Calculated properties

Compound; Space group; Method; Mean atomic volume [Å^3/atom]
Hf4NiB; P63/mmc; r2SCAN; 18.1